Simulation summary

At the transition-state theory on ωB97M-V//r2SCAN+rVV10 level, the reaction Si-H* + SiMe3(NMe2) → Si-SiMe3* + HNMe2 (SiMe3(NMe2) = (dimethylamino)trimethylsilane) on Si(100)-(2×1), with one NH2 and one H on each dimer, and every NH2 on the same side of the row (1.18 nm² cell, gas at 10 Pa) (remark: r2SCAN+rVV10 missed its lab check on sticking probabilities; a higher saddle may lie on the way; the saddle covers only part of the step; with estimated vibrations) shows a log10 of the net rate per site in s⁻¹ at 150 °C, ignoring competing reactions of -16.0, a log10 of the net rate per site in s⁻¹ at 250 °C, ignoring competing reactions of -13.6, a log10 of the net rate per site in s⁻¹ at 350 °C, ignoring competing reactions of -11.9 and a log10 of the net rate per site in s⁻¹ at 450 °C, ignoring competing reactions of -10.7.
According to r2SCAN+rVV10//rev-vdW-DF2, cyclo[CH(SiI)CHCHCHCH]* → C5H5* + SiI* on the Si-terminated (011) surface of MnP-type RhSi (b < a < c) (remark: the same calculation in rev-vdW-DF2 missed its lab check; further bonds break past the saddle) has a barrier height from the adsorbed reactant to the transition state of 0.76 eV.
According to rev-vdW-DF2//r2SCAN+rVV10, the reaction O-MoCl4* + GeH4 → O-MoHCl3* + GeH3Cl (ligand swap with a co-reactant; following O-H* + MoCl5 → O-MoCl4* + HCl; the grafted Mo is bonded to one O of the surface) on hydroxylated α-cristobalite SiO$_{2}$(101) with 4.9 single silanols per nm² (surface cell area 1.63 nm²) (remark: not checked against measurements) has an activation barrier from the adsorbed state of 0.74 eV, a saddle-point energy relative to the separated reactants of 0.62 eV, an E$_{a}$,rev (from adsorbed products) of 0.73 eV and an overall barrier height, largest energy difference between any state and a later, higher one, counting desorption of 0.74 eV.
At the RPBE//r2SCAN+rVV10 level, the reaction O-Hf(NEtMe)3* + H2O → O-Hf(NEtMe)2(OH)* + HNEtMe (co-reactant's ligand exchange; following O-H* + Hf(NEtMe)4 → O-Hf(NEtMe)3* + HNEtMe; the grafted Hf is bonded to two O and one OH of the surface) on hydroxylated monoclinic ZrO$_{2}$(001) surface with a bridging OH density of 7.5 nm⁻² (surface cell area 1.07 nm²) (remark: not checked against measurements) shows an adsorption energy before reaction (negative if bound) of -0.24 eV, a reaction energy after desorption of the gaseous product, relative to the separated reactants of -1.35 eV, a reaction energy for the lowest-energy site found, between separated reactants and separated products of -2.23 eV, a product-complex energy relative to the separated reactants (products adsorbed, not yet desorbed) of -0.65 eV and a ΔE$_{des}$ of the gaseous product of -0.70 eV.
At the HISS level, interstitial C near the interface of SiO2 on the polar faces of 4H-SiC (3.3 Å into the amorphous SiO2 from interface 1, the Si face, (0001), of 4H-SiC against SiO2, bonded to 1 O + 1 Si at charge +2, bonded to 1 O + 2 Si at charge -2, Fermi level at the VBM of 4H-SiC, against graphite) (remark: one site in one model; includes a wider rearrangement of the stack; not checked against measurements) shows a formation energy (q = +2) of 3.41 eV, a formation energy (q = 0) of 4.80 eV, a formation energy (q = -1) of 7.85 eV and a formation energy (q = -2) of 12.32 eV.
According to optB88-vdW//rev-vdW-DF2, AlCpI adsorbed on Al-terminated Al3Ta(110) (remark: the same calculation in rev-vdW-DF2 missed its lab check) has a formation energy taking Al(s), CH$_{4}$(g), HI(g) and H$_{2}$(g) as the reference states of 3.21 eV.
According to r2SCAN, Cu [Fm$\bar{3}$m] (under [221] uniaxial tensile stress) has a minimum phonon frequency over q-points commensurate with a small supercell at a tensile strain of 6.2% (excluding acoustic modes at Γ, imaginary given as negative) of 1.56 THz.
At the PBEsol at r2SCAN's lattice level, a complex of boron at the silicon position and fluorine at the oxygen position in hafnon (HfSiO$_{4}$) (charge 0, Cs symmetry, local vibrational mode: the 3rd highest of 3, in a phonon gap) (remark: its lab check passed, but had no case like this) shows a ν$_{harm}$ of 692 1/cm.
At the HSE06 on r2SCAN geometries level, an O atom (bonded to 3 In and 1 Ga at 1.95 to 2.44 Å) in amorphous In-Ga-Zn-O (In:Ga:Zn = 2:1:1) (quenched sample no. 4, free of defects) (remark: such values missed their lab check; a learned potential made the glass) shows an electric quadrupole coupling constant C_Q of the O-17 nucleus of 3.30 MHz.
At the optB88-vdW//rev-vdW-DF2 level, the reaction SiH3Cl* → SiH2Cl* + H* on Si-terminated Mo5Si3(110) (remark: the same calculation in rev-vdW-DF2 missed its lab check; the barrier may be too low, as DFT didn't follow the whole path; it probably has a faster way to split) shows a barrier height from the adsorbed reactant to the transition state of 0.01 eV and an apparent activation energy relative to the gas-phase reactant of -1.18 eV.
According to ωB97X-D3(BJ), gaseous MoO2I2⁻ (doublet, anion of: diiododioxomolybdenum) has a centre-to-ligand Mo–O distance of 1.696 angstrom, a centre-to-ligand Mo–I distance of 2.669 angstrom, a ∠I–Mo–I of 97 °, a θ(I–Mo–O) of 110 ° and a ∠O–Mo–O of 117 °.
At the r2SCAN + T-matrix and Boltzmann transport level, vanadium at the silicon position in 3C-SiC (N$_{defect}$ = 1e20 cm^-3, charge state +1, free-carrier scattering omitted) (remark: this method missed its lab check on dopants that give free carriers; may not be converged in the phonon mesh) shows a lattice thermal conductivity at room temperature with defect scattering from the mass difference only of 347 W m-1 K-1.